Computed values

non-crystalline SiO2 carrying 4.1 Si-CH3 terminations per nm² of surface, C atom (bonded to 3 H and Al; one of 2 alike) of intact adsorbed AlMe2(OiPr), surface coverage 0.69 nm⁻² | r²SCAN on r²SCAN+rVV10 geometries (remark: one small patch, and a learned potential made the glass) | Bader atomic charge q(C) in the electronic ground state -0.77 e | Bader atomic charge q(C) in the core-hole final state, hole charge counted -1.42 e | number of electrons gained by the adsorbate on core-hole formation from Bader analysis, which overestimates the charge transfer 0.12 | peak-to-peak variation of the initial-state carbon 1s shift among like atoms 0.25 eV
amorphous InGaZnO4, In atom (bonded to 5 O and 1 H; to 6 O without the defect; 2.25 Å from the defect) at an O vacancy holding one H (charge -1; as H on metal; the missing O was bonded to 3 In and 1 Ga; nearest metals In at 2.1 Å, In at 2.3 Å, Ga at 2.4 Å, In at 2.6 Å and Ga at 3.7 Å) | LAK on r²SCAN geometries (remark: such values missed their lab check, which had only other elements; a learned potential made the glass; metals trap two of the electrons, and in HSE06 such forms are almost never as stable as charge +1) | ¹¹⁵In quadrupolar coupling constant C_Q 311 MHz
zinc-blende GaAs, missing As atom (v(As)), Q = 0, S = 1/2, point group ~Cs | r²SCAN on HSE06 geometries (remark: this charge is never the stable one) | total arsenic spin population 0.35 electrons | total gallium spin population 0.65 electrons
vacuum-separated HfO2 (101) slab containing 8 cation planes and constructed from the non-centrosymmetric orthorhombic structure (space group Pca2_1), c as polar axis, positive polar surface decorated with F⁻ and negative one with H⁺, areal density 1 per 36 Å² each | r²SCAN on r²SCAN+rVV10 geometries (remark: not checked against measurements; sensitive to the arrangement of H) | ΔE_vac (P+ surface minus P− surface) 0.89 eV